Crystal  Space group  Functional  Average QTAIM atomic volume of Nb [Å3]  Average QTAIM atomic volume of Te [Å3]
niobium telluride Nb2Te  P4/nmm  r²SCAN+rVV10  17.4  30.1